Calculated properties

In4 La1 Sc1 Y2 (R-3m), (10-10) slab, 7.6 Å thick film by PBEsol -> theoretical VBM–CBM gap 0.00 eV
B12 C2 Li1 Na1 (Pm) by PBEsol -> mass density 2.482 g/cm3, nearest-neighbor distance averaged over all atoms 1.736 Å, unit-cell parameter a 5.321 Å, unit cell dimension b 4.719 Å, lattice parameter c 5.483 Å, β (conventional cell) 116.8 deg
Hf1 K2 Se4 Sn1 (P2/m) by r²SCAN+rVV10 -> theoretical HOMO-LUMO gap 0.199 eV
Al8 O23 S1 Sc8 (P1) by RS-DDH -> theoretical largest energy gap near the Fermi level 6.335 eV, theoretical HOMO-LUMO gap 6.335 eV
PbFCl-type EuOCl, H-for-O substitution, substituted fraction x = 1/8 by PBEsol -> ΔE_sub 2.15 eV
Ruddlesden-Popper Sr3Fe2O6 by MS-PBEl (remark: not the ground state) -> theoretical VBM–CBM gap 0.00 eV
Heusler FeCo2Ge by HSE06 -> near-Fermi-level density of states (DOS, window half-width ≈ 0.4 eV) 0.132 states/eV per atom, degree of spin polarisation around EF 78.37 %, maximum site-projected spin moment 3.309 Bohr magnetons
Ba1 Bi2 Zn2 (P-3m1) by PBEsol -> near-Fermi-level density of states (DOS, window half-width ≈ 0.4 eV) 0.115 states/eV per atom